Relaxed structures from a DFT study of the C vacancy at the 30° Shockley partial in C (Fd-3m)

They can include metastable forms and reference structures, such as a clean host or a free molecule. Learned potentials proposed many of the starting structures, and made any amorphous part.

The defect in the dipole's cell (C575), relaxed in r2SCAN:
575
Lattice="13.4648 -12.3769 0.6472 12.7765 12.3769 -0.4994 0 0 10.0687" pbc="T T T"
C 7.855 5.923 -0.176
C 10.813 3.853 -0.056
C 16.623 4.378 -0.073
C 12.255 5.91 -0.054
C 16.611 5.91 -0.085
C 9.326 6.435 -0.111
C 18.056 6.426 -0.128
C 9.338 7.989 -0.096
C 9.402 1.783 -0.023
C 13.778 1.799 0.016
C 10.848 2.311 -0.015
C 15.214 2.319 -0.005
C 15.182 3.858 -0.041
C 12.267 4.368 -0.043
C 13.71 6.421 -0.05
C 13.718 7.961 -0.036
C 10.814 8.491 -0.046
C 15.169 8.47 -0.045
C 10.851 10.035 0.001
C 15.192 10.009 -0.01
C 12.326 10.547 0.029
C 8.116 -0.293 0.134
C 12.4 -0.262 0.089
C 9.508 0.237 0.078
C 13.835 0.256 0.072
C 8.142 -1.855 0.206
C 16.854 -1.781 0.18
C 18.384 -4.353 0.311
C 6.736 -3.944 0.311
C 6.735 -2.457 0.302
C 5.28 -4.433 0.374
C 19.857 -3.817 0.381
C 19.861 -2.232 0.36
C 3.85 -1.861 0.466
C 21.38 -1.742 0.573
C 3.884 -0.282 0.558
C 2.502 0.25 0.621
C 21.627 -0.224 0.745
C 2.628 1.815 0.74
C 25.873 -0.263 0.761
C 24.45 0.268 0.79
C 4.129 2.317 0.803
C 4.161 3.865 0.864
C 21.663 2.36 0.97
C 21.681 3.906 0.999
C 5.643 4.361 0.978
C 7.12 6.451 1.045
C 20.244 1.922 1.06
C 8.606 3.845 1.139
C 18.793 4.395 1.111
C 18.785 5.922 1.108
C 6.025 -0.438 1.201
C 7.182 1.745 1.155
C 8.638 2.296 1.188
C 17.384 2.333 1.21
C 13.003 3.854 1.226
C 17.355 3.87 1.175
C 10.069 4.367 1.179
C 14.45 4.369 1.217
C 10.06 5.917 1.166
C 14.438 5.907 1.205
C 11.525 6.427 1.198
C 15.885 6.42 1.185
C 11.535 7.972 1.214
C 15.889 7.952 1.193
C 12.999 8.48 1.232
C 14.583 -0.257 1.341
C 11.659 0.251 1.336
C 16.018 0.266 1.32
C 11.594 1.795 1.269
C 15.954 1.808 1.256
C 13.037 2.313 1.261
C 13.032 10.023 1.273
C 14.49 10.537 1.276
C 11.746 -10.542 1.378
C 13.205 -10.028 1.382
C 13.239 -8.485 1.427
C 14.702 -7.974 1.445
C 13.236 -3.859 1.443
C 13.203 -2.318 1.411
C 10.288 -1.816 1.419
C 14.647 -1.799 1.405
C 10.228 -0.272 1.362
C 18.87 -0.197 1.37
C 7.346 0.202 1.351
C 10.35 -7.965 1.465
C 10.353 -6.43 1.478
C 14.714 -6.428 1.465
C 11.801 -5.915 1.459
C 16.179 -5.916 1.498
C 11.789 -4.376 1.451
C 16.172 -4.365 1.489
C 8.887 -3.885 1.495
C 17.639 -3.839 1.531
C 8.861 -2.347 1.464
C 17.608 -2.285 1.488
C 6.009 -1.911 1.549
C 19.101 -1.71 1.529
C 19.118 -6.448 1.62
C 7.457 -5.942 1.558
C 7.451 -4.42 1.555
C 20.593 -4.356 1.686
C 4.557 -3.919 1.656
C 4.572 -2.395 1.67
C 22.072 -3.858 1.792
C 22.1 -2.304 1.848
C 4.736 0.213 1.792
C 23.599 -1.812 1.914
C 1.78 -0.272 1.86
C 0.36 0.258 1.894
C 23.694 -0.25 2.028
C 22.258 0.295 2.053
C 4.864 1.765 2.058
C 22.365 1.847 2.184
C 6.385 2.248 2.303
C 19.523 2.362 2.347
C 6.384 3.825 2.286
C 19.516 3.898 2.346
C 20.96 4.408 2.286
C 7.855 5.923 2.34
C 7.857 4.357 2.357
C 16.625 4.377 2.443
C 16.613 5.91 2.431
C 9.325 6.436 2.405
C 18.059 6.425 2.387
C 9.336 7.992 2.421
C 9.394 1.782 2.497
C 13.78 1.799 2.532
C 18.103 1.834 2.473
C 10.845 2.308 2.503
C 15.216 2.318 2.51
C 10.811 3.852 2.461
C 15.184 3.858 2.475
C 12.266 4.368 2.473
C 12.255 5.91 2.462
C 13.711 6.422 2.467
C 13.72 7.963 2.479
C 10.811 8.492 2.471
C 15.174 8.472 2.471
C 10.846 10.036 2.52
C 15.204 10.014 2.504
C 12.319 10.547 2.546
C 13.91 -10.551 2.626
C 12.406 -0.261 2.604
C 16.733 -0.241 2.609
C 9.469 0.239 2.608
C 13.839 0.256 2.587
C 18.147 0.29 2.567
C 11.035 -10.021 2.663
C 15.384 -10.036 2.652
C 11.065 -8.481 2.704
C 15.423 -8.492 2.704
C 12.518 -7.969 2.696
C 12.527 -6.428 2.713
C 9.627 -5.924 2.75
C 13.983 -5.915 2.718
C 9.617 -4.39 2.741
C 13.972 -4.373 2.711
C 11.057 -3.867 2.71
C 15.427 -3.856 2.725
C 11.026 -2.326 2.679
C 15.392 -2.314 2.689
C 8.119 -1.837 2.727
C 12.462 -1.805 2.657
C 16.84 -1.784 2.699
C 8.025 -0.302 2.661
C 16.899 -7.988 2.755
C 8.183 -6.446 2.792
C 16.911 -6.435 2.775
C 18.382 -5.922 2.842
C 18.382 -4.357 2.828
C 6.717 -3.902 2.832
C 6.702 -2.356 2.823
C 5.278 -4.424 2.89
C 19.854 -3.826 2.897
C 19.859 -2.254 2.883
C 3.885 -1.86 2.98
C 21.376 -1.773 3.101
C 3.989 -0.302 3.062
C 2.549 0.245 3.119
C 25.857 -0.262 3.278
C 21.505 -0.226 3.294
C 24.429 0.269 3.312
C 2.639 1.81 3.251
C 4.134 2.309 3.315
C 4.164 3.861 3.377
C 21.667 2.383 3.493
C 21.681 3.905 3.518
C 5.644 4.359 3.493
C 20.224 0.418 3.555
C 20.243 1.879 3.588
C 18.791 4.394 3.633
C 18.785 5.921 3.625
C 7.12 6.449 3.562
C 7.161 1.738 3.682
C 8.631 2.29 3.707
C 17.377 2.337 3.733
C 8.603 3.842 3.657
C 13.003 3.854 3.742
C 17.352 3.872 3.696
C 10.068 4.365 3.695
C 14.45 4.369 3.733
C 10.06 5.915 3.683
C 14.437 5.906 3.721
C 11.525 6.426 3.714
C 15.884 6.419 3.702
C 11.536 7.97 3.729
C 15.887 7.95 3.711
C 13 8.48 3.747
C 11.662 0.251 3.845
C 16 0.266 3.846
C 11.595 1.795 3.784
C 15.948 1.809 3.778
C 13.038 2.313 3.777
C 13.034 10.023 3.786
C 14.494 10.537 3.788
C 11.737 -10.544 3.897
C 13.2 -10.028 3.9
C 13.236 -8.486 3.944
C 13.2 -2.319 3.929
C 10.29 -1.816 3.93
C 14.642 -1.8 3.924
C 10.235 -0.271 3.869
C 14.574 -0.257 3.865
C 18.934 -0.218 3.854
C 7.271 0.201 3.936
C 10.348 -7.963 3.983
C 14.7 -7.974 3.962
C 10.353 -6.43 3.995
C 14.712 -6.43 3.982
C 11.8 -5.915 3.976
C 16.177 -5.918 4.015
C 11.788 -4.377 3.969
C 16.169 -4.369 4.007
C 8.887 -3.885 4.006
C 13.235 -3.86 3.96
C 17.633 -3.846 4.048
C 8.863 -2.347 3.975
C 17.603 -2.298 4.005
C 19.068 -1.751 4.041
C 19.118 -6.45 4.137
C 7.457 -5.943 4.066
C 7.451 -4.421 4.061
C 20.592 -4.359 4.206
C 4.553 -3.923 4.177
C 4.562 -2.402 4.205
C 5.983 -1.908 4.159
C 22.072 -3.86 4.315
C 22.1 -2.308 4.372
C 23.597 -1.813 4.435
C 1.791 -0.272 4.363
C 4.658 0.218 4.375
C 0.369 0.258 4.397
C 5.97 -0.435 4.523
C 23.689 -0.251 4.559
C 22.26 0.298 4.62
C 4.843 1.775 4.586
C 22.358 1.852 4.711
C 6.378 2.259 4.823
C 6.381 3.828 4.804
C 20.959 4.413 4.807
C 19.522 2.37 4.895
C 19.515 3.899 4.875
C 7.857 4.357 4.874
C 7.856 5.921 4.857
C 16.611 5.911 4.948
C 9.327 6.433 4.922
C 18.056 6.426 4.903
C 9.339 7.986 4.938
C 9.402 1.783 5.011
C 18.109 1.832 4.99
C 10.848 2.311 5.018
C 15.211 2.32 5.029
C 10.813 3.853 4.978
C 15.181 3.859 4.993
C 12.267 4.368 4.99
C 16.621 4.38 4.961
C 12.256 5.91 4.979
C 13.71 6.421 4.984
C 13.718 7.961 4.996
C 10.816 8.489 4.987
C 15.169 8.469 4.988
C 10.854 10.031 5.034
C 15.192 10.009 5.023
C 13.914 -10.551 5.138
C 12.398 -0.262 5.123
C 16.751 -0.245 5.119
C 9.508 0.237 5.112
C 13.831 0.256 5.106
C 18.177 0.288 5.083
C 13.776 1.8 5.05
C 12.329 10.546 5.06
C 11.034 -10.02 5.185
C 15.388 -10.037 5.166
C 11.064 -8.48 5.222
C 15.424 -8.493 5.219
C 12.518 -7.969 5.213
C 12.527 -6.428 5.23
C 13.982 -5.915 5.236
C 13.971 -4.373 5.229
C 11.055 -3.866 5.228
C 15.425 -3.857 5.243
C 11.023 -2.325 5.196
C 15.39 -2.314 5.206
C 8.142 -1.855 5.24
C 12.459 -1.805 5.175
C 16.839 -1.789 5.216
C 8.116 -0.293 5.168
C 16.899 -7.99 5.27
C 8.181 -6.439 5.31
C 16.911 -6.436 5.291
C 9.626 -5.921 5.267
C 9.615 -4.388 5.258
C 18.38 -4.36 5.346
C 6.736 -3.945 5.344
C 6.735 -2.457 5.335
C 18.382 -5.924 5.359
C 5.281 -4.433 5.405
C 19.853 -3.829 5.417
C 19.85 -2.255 5.403
C 3.851 -1.861 5.499
C 21.374 -1.769 5.632
C 3.884 -0.282 5.59
C 2.504 0.25 5.652
C 25.879 -0.264 5.788
C 24.461 0.267 5.821
C 2.628 1.815 5.773
C 4.129 2.317 5.837
C 21.507 -0.217 5.892
C 4.161 3.864 5.897
C 21.668 2.388 6.023
C 21.682 3.911 6.039
C 5.644 4.36 6.012
C 18.785 4.415 6.148
C 18.781 5.931 6.142
C 7.121 6.448 6.08
C 6.025 -0.438 6.234
C 7.182 1.745 6.189
C 20.228 1.908 6.152
C 8.638 2.296 6.222
C 17.372 2.341 6.248
C 8.607 3.844 6.173
C 17.349 3.878 6.21
C 10.07 4.367 6.213
C 10.061 5.915 6.2
C 14.437 5.908 6.239
C 11.526 6.425 6.231
C 15.885 6.421 6.219
C 11.538 7.969 6.247
C 15.889 7.953 6.227
C 11.594 1.795 6.303
C 15.946 1.811 6.293
C 13.037 2.313 6.296
C 13.003 3.854 6.26
C 14.449 4.37 6.251
C 13.001 8.479 6.265
C 13.036 10.022 6.305
C 14.493 10.536 6.309
C 11.751 -10.542 6.411
C 13.207 -10.028 6.415
C 13.201 -2.318 6.446
C 14.643 -1.8 6.441
C 10.228 -0.272 6.397
C 14.575 -0.256 6.378
C 18.887 -0.209 6.372
C 7.346 0.202 6.385
C 11.659 0.252 6.371
C 16.002 0.266 6.357
C 13.24 -8.485 6.46
C 10.351 -7.96 6.501
C 14.702 -7.974 6.479
C 10.354 -6.428 6.512
C 14.713 -6.43 6.499
C 11.801 -5.913 6.493
C 16.177 -5.918 6.532
C 11.789 -4.376 6.486
C 16.168 -4.37 6.524
C 8.887 -3.883 6.529
C 13.235 -3.859 6.477
C 8.861 -2.346 6.498
C 17.599 -2.301 6.522
C 10.288 -1.816 6.453
C 20.214 0.432 6.494
C 7.456 -5.937 6.593
C 7.451 -4.418 6.589
C 17.631 -3.848 6.565
C 6.009 -1.911 6.583
C 19.056 -1.751 6.556
C 19.118 -6.45 6.655
C 20.596 -4.363 6.722
C 4.557 -3.919 6.689
C 4.572 -2.395 6.704
C 22.079 -3.868 6.829
C 4.736 0.212 6.826
C 22.113 -2.322 6.883
C 23.616 -1.82 6.946
C 1.786 -0.272 6.891
C 0.371 0.258 6.925
C 23.746 -0.255 7.059
C 22.363 0.276 7.118
C 4.864 1.765 7.092
C 22.393 1.855 7.221
C 6.385 2.248 7.338
C 6.385 3.825 7.321
C 20.96 4.423 7.323
C 19.507 2.449 7.4
C 19.504 3.937 7.389
C 7.858 4.357 7.392
C 7.856 5.922 7.375
C 9.327 6.433 7.44
C 18.056 6.432 7.423
C 9.394 1.782 7.532
C 18.098 1.848 7.504
C 10.845 2.308 7.538
C 15.214 2.32 7.547
C 10.811 3.852 7.496
C 15.182 3.86 7.511
C 12.266 4.368 7.508
C 16.622 4.381 7.479
C 12.256 5.91 7.497
C 16.611 5.913 7.466
C 13.711 6.422 7.502
C 9.34 7.986 7.456
C 13.72 7.963 7.514
C 10.816 8.488 7.506
C 15.175 8.472 7.505
C 15.205 10.014 7.539
C 12.406 -0.261 7.641
C 16.733 -0.242 7.64
C 9.469 0.24 7.642
C 13.838 0.257 7.624
C 18.128 0.288 7.591
C 13.779 1.8 7.568
C 10.857 10.03 7.552
C 12.329 10.545 7.579
C 13.916 -10.55 7.659
C 11.052 -10.015 7.698
C 15.387 -10.035 7.686
C 11.072 -8.475 7.737
C 15.424 -8.492 7.738
C 12.522 -7.966 7.73
C 12.529 -6.426 7.747
C 13.972 -4.372 7.746
C 11.058 -3.865 7.745
C 11.027 -2.325 7.714
C 15.391 -2.314 7.724
C 12.462 -1.805 7.693
C 16.838 -1.787 7.734
C 8.024 -0.301 7.696
C 16.899 -7.987 7.789
C 8.184 -6.438 7.827
C 16.912 -6.435 7.81
C 9.629 -5.918 7.784
C 13.983 -5.914 7.753
C 9.618 -4.387 7.776
C 15.426 -3.856 7.76
C 8.119 -1.836 7.762
C 18.383 -5.922 7.877
C 5.277 -4.421 7.926
C 18.382 -4.359 7.863
C 6.717 -3.9 7.866
C 19.859 -3.829 7.931
C 6.701 -2.355 7.857
C 19.863 -2.261 7.913
C 3.885 -1.861 8.015
C 21.404 -1.779 8.131
C 3.989 -0.302 8.097
C 2.55 0.245 8.154
C 20.284 0.427 8.214
C 25.88 -0.263 8.311
C 21.603 -0.225 8.331
C 24.47 0.267 8.34
C 2.64 1.811 8.285
C 4.134 2.31 8.35
C 4.164 3.862 8.412
C 21.685 2.394 8.517
C 21.69 3.914 8.549
C 5.645 4.359 8.528
C 20.264 1.899 8.569
C 7.121 6.45 8.598
C 7.16 1.738 8.716
C 8.631 2.29 8.742
C 8.603 3.842 8.692
C 17.351 3.876 8.731
C 10.068 4.365 8.731
C 18.787 4.411 8.67
C 10.06 5.915 8.718
C 18.782 5.931 8.665
C 11.526 6.425 8.749
C 15.884 6.42 8.738
C 15.887 7.951 8.747
C 18.987 -0.203 8.822
C 11.595 1.796 8.819
C 15.95 1.81 8.813
C 13.038 2.313 8.813
C 17.378 2.339 8.767
C 13.003 3.854 8.777
C 14.449 4.37 8.768
C 14.437 5.907 8.757
C 11.537 7.97 8.765
C 13.001 8.48 8.783
C 13.036 10.023 8.822
C 14.495 10.537 8.824
C 11.754 -10.541 8.929
C 13.208 -10.026 8.934
C 10.235 -0.271 8.904
C 14.58 -0.256 8.902
C 11.662 0.252 8.881
C 16.011 0.267 8.881
C 13.241 -8.483 8.978
C 10.354 -7.957 9.016
C 14.703 -7.972 8.997
C 10.356 -6.426 9.029
C 14.714 -6.428 9.017
C 11.803 -5.912 9.011
C 16.179 -5.915 9.05
C 11.79 -4.375 9.004
C 16.172 -4.366 9.041
C 8.887 -3.884 9.041
C 13.236 -3.858 8.995
C 8.863 -2.346 9.01
C 13.202 -2.317 8.964
C 17.612 -2.29 9.036
C 10.29 -1.816 8.965
C 14.646 -1.799 8.96
C 7.27 0.201 8.97
C 7.457 -5.938 9.102
C 7.451 -4.418 9.096
C 17.638 -3.841 9.081
C 19.086 -1.737 9.062
C 19.119 -6.449 9.172
C 20.595 -4.357 9.24
C 4.553 -3.922 9.213
C 4.562 -2.402 9.241
C 5.983 -1.907 9.194
C 22.077 -3.863 9.348
C 22.111 -2.314 9.398
C 1.794 -0.272 9.402
C 4.658 0.219 9.41
C 0.374 0.258 9.435
C 23.611 -1.815 9.463
C 5.97 -0.434 9.558
C 23.73 -0.25 9.572
C 22.309 0.29 9.617
C 4.843 1.775 9.621
C 22.376 1.853 9.732
C 6.381 3.829 9.839
C 20.962 4.412 9.837
C 6.378 2.26 9.858
C 19.544 2.338 9.902
C 19.523 3.898 9.897
C 7.857 4.358 9.909
C 18.124 1.83 10.014
C 16.783 -0.242 10.148
C 18.254 0.304 10.113
C 13.917 -10.55 10.175
C 11.043 -10.017 10.214
C 15.389 -10.037 10.202
C 12.521 -7.967 10.248
C 11.024 -2.325 10.231
C 15.397 -2.31 10.24
C 12.46 -1.805 10.21
C 11.069 -8.477 10.254
C 15.425 -8.492 10.254
C 16.901 -7.988 10.305
C 8.182 -6.438 10.343
C 12.529 -6.426 10.265
C 16.913 -6.434 10.326
C 9.627 -5.92 10.302
C 13.984 -5.913 10.27
C 9.615 -4.387 10.293
C 13.974 -4.371 10.263
C 11.056 -3.865 10.262
C 15.43 -3.853 10.277
C 18.384 -5.92 10.394
